DFT results

Within SCAN, a Rh dopant on a Si site in Co2HfSi2 [No. 139] (1/10 substitution) is found to have a density of states within about 0.4 eV of the Fermi level of 0.510 states/eV per atom. Within r2SCAN, a neutral Ag-on-Au antisite (next to 6 Ag and 7 Au) in PtAu8Ag6 [R-3] (30-atom cell) is found to have a density of states within about 0.4 eV of the Fermi level of 0.255 states/eV per atom.